DFT results

We ran DFT-LDA on the (110) surface of MgTaN2 [P4/mmm] (10.9 Å film) (remark: doubtful) and found that its workfunction is 3.1 eV. We ran SevenNet-l3i5 (machine-learned potential) on Hf₃Co₂Ge₃ [Cmcm] and found that its bulk modulus is 158 GPa. We ran DFT (PBE) on EuGe₂(112̄0) surface [P6/mmm] (11.0 Å thick film) and found that its workfunction is 3.5 eV. When a neutral vacant N site (Va_{N}) (site 1 of 4) in Ga₃N₂P [P3m1] (36-atom supercell, referenced to the pure elements) is calculated with DFT (PBE) (remark: doubtful: it includes the strain energy of another functional's geometry), the defect formation enthalpy ΔH_f is 1.6 eV. When ZrCl₄ [P2/c] is calculated with PET-OMat-S (machine-learned potential) (remark: doubtful: it includes the strain energy of another functional's geometry), the formation energy is -2.0 eV per atom. Measurements on it find a formation enthalpy of -980.52 kJ/mol (polycrystal, 298.15 K, chlorination calorimetry). We ran DFT-LDA on Au2Cu2In3Sn [P3m1] (remark: doubtful: it includes the strain energy of another functional's geometry) and found that its ΔE_mix vs. P3̄m1 AuCuSn₂ and P3̄m1 AuCuIn₂ is -3.754 meV/atom. We ran optB88-vdW on a neutral Ge-on-Si antisite (Ge_{Si}) (next to 3 Ge and 1 Sn) in SnGeSi [P3m1] (calculated in a cell of 24 atoms) (remark: doubtful) and found that its density of electronic states g(E) within roughly 0.4 eV on either side of the Fermi level is 0.071 states/eV per atom. We ran rVV10 on a neutral vacant Ag site (Va_{Ag}) in ReAg₂Cl₆ [R3̄] (calculated in a cell of 36 atoms) (remark: not the ground state) and found that its net μ_spin per cell is 11 μ_B and its maximum site-projected spin moment is 1.632 μ_B. When the (001) surface of FeB-type HfSi [Pnma] (7.9 Å film) is calculated with DFT (PBE), the avg. NN distance r_NN is 2.555 angstrom, the slab thickness d between the centres of the outermost atoms is 6.826 angstrom and the shortest interatomic distance is 2.424 angstrom. We ran DFT (PBE) on a neutral Au vacancy in AuCrS2 [R-3m] (28-atom cell) and found that its average displacement of first-nearest-neighbor atoms away from the defect site is -0.064 angstrom and its largest displacement of a host atom is 0.086 angstrom. When ZrPtS₄ [Imma] is calculated with r2SCAN meta-GGA, the CBM effective mass is 0.41 m₀. We ran DFT (PBE) on GeZrO₄(010) surface [P2₁/m] (7.4 Å thick film) and found that its IP is 7.1 eV. We ran HSE06 hybrid DFT on PbSbO₂Br(100) surface [I4mm] (3.9 Å thick film) and found that its CBM depth below vacuum is 2.9 eV. When In₂NP(112̄0) surface [P3m1] (3.8 Å thick film) is calculated with PBEsol+D3(BJ) (remark: doubtful: it includes the strain energy of another functional's geometry), the surface energy is 0.8 J m⁻². When the (11-20) surface of CdMnS2 [R3m] (4.1 Å film) is calculated with HSE06 hybrid DFT (remark: not the ground state), the maximum site-projected spin moment is 4.468 μ_B. We ran DFT-LDA on ordered In₀.₅Al₀.₅N(112̄0) surface [P3m1] (9.8 Å thick film) and found that its IP is 5.6 eV.